DFT results

HSE run on corundum (Al₂O₃), zirconium substituting for aluminum, charge -1, spin 1, about C3 symmetry, nucleus: Al with 6 O at 1.82 to 2.01 Å, 3.45 Å from the atom with the most spin, mean of 3 alike finished: quadrupole coupling eQVzz/h of ²⁷Al = -8.11 MHz, field-gradient asymmetry η = 0.21, net spin on the atom (in its Voronoi cell) = 0.004 electrons, net s spin on the atom (in its PAW sphere) = 0.002 electrons, net p spin on the atom (in its PAW sphere) = 0.001 electrons, net d spin on the atom (in its PAW sphere) = 0.001 electrons